Calculated properties

r2SCAN meta-GGA predicts that a (110)-oriented surface of Ag2GaBO4 in I-4 has a surface energy of 0.96 J/m².
r2SCAN meta-GGA predicts that the (331) surface of Ti4Zn2O in Fd-3m has a surface energy of 2.03 J/m².
r2SCAN meta-GGA gives a (110)-oriented surface of chalcopyrite copper aluminium ditelluride a surface energy of 0.39 J/m².
r2SCAN meta-GGA gives a (310)-oriented surface of Ti3TlC in Pm-3m a surface energy of 2.17 J/m².
r2SCAN meta-GGA predicts that a (101)-oriented surface of Y2Ni2Ga7Ge in I4mm (non-spin-polarized) has a surface energy of 1.17 J/m².
r2SCAN meta-GGA predicts that a (110)-oriented surface of Sc4FeAl3 in P4/mmm has a surface energy of 1.47 J/m².
r2SCAN meta-GGA predicts that a (112)-oriented surface of YMoFe11 in Imm2 has a surface energy of 2.31 J/m².
r2SCAN meta-GGA gives a (10-10)-oriented surface of LaAlH6 in R-3m a surface energy of 0.62 J/m².
r2SCAN meta-GGA gives a (103)-oriented surface of HfCo2B2 in I4/mmm (non-spin-polarized) a surface energy of 2.87 J/m².
r2SCAN+rVV10 predicts that a (10-1)-oriented surface of Bi3SbS6 in P21/m has a surface energy of 0.34 J/m².
r2SCAN meta-GGA predicts that a (110)-oriented surface of Mn2Fe in I4/mmm has a surface energy of 1.83 J/m².
r2SCAN meta-GGA gives a (111)-oriented surface of VCo in Pm-3m a surface energy of 3.11 J/m².
r2SCAN meta-GGA predicts that the (111) surface of B2 CoAl in Pm-3m has a surface energy of 2.61 J/m².
r2SCAN+U predicts that the (01-12) surface of MgMnF6 in R-3 has a surface energy of 0.43 J/m².
r2SCAN meta-GGA gives a (100)-oriented surface of Ba3PdIn2 in Pnma a surface energy of 0.43 J/m².
r2SCAN meta-GGA predicts that a (110)-oriented surface of Ti3Pt in Pm-3n has a surface energy of 2.33 J/m².
r2SCAN meta-GGA predicts that a (211)-oriented surface of manganese distannide (MnSn2) in I4/mcm has a surface energy of 0.75 J/m².
r2SCAN meta-GGA gives a (221)-oriented surface of B2 TiOs in Pm-3m a surface energy of 3.47 J/m².
r2SCAN meta-GGA predicts that a (0001)-oriented surface of CuFeO3 in R-3 has a surface energy of 0.77 J/m².
r2SCAN meta-GGA gives a (210)-oriented surface of Fe9Co7 in Pm-3m a surface energy of 2.94 J/m².
r2SCAN meta-GGA predicts that a (310)-oriented surface of Fe6Ga in C2/m has a surface energy of 2.35 J/m².
r2SCAN meta-GGA predicts that a (111)-oriented surface of Ag3Au5 in Cmmm has a surface energy of 1.02 J/m².
r2SCAN+rVV10 gives a (120)-oriented surface of tetrachlorodiphosphine (P2Cl4) in P-1 (remark: perhaps lowered by a distortion) a surface energy of 0.11 J/m².
r2SCAN meta-GGA gives a (210)-oriented surface of Cr3Si-type V3Ge a surface energy of 2.29 J/m².